Calculated properties

HSE06 run on O vacancy with added Cl near the amorphous Al2O3/amorphous InGaZnO4 interface, 0.4 Å into the amorphous Al2O3 from interface 2 (remark: one site in one model; includes a wider rearrangement of the stack; an unsure charge correction; a lower structure may be missing; not checked against measurements) finished: ΔE_pass relative to Cl2 molecules, EF at mid-gap of a-InGaZnO4 (negative = exothermic) = 1.11 eV, passivation reaction energy at the midgap Fermi level of amorphous InGaZnO4, HCl consumed and 1/2 H2 formed (negative if exothermic) = 2.09 eV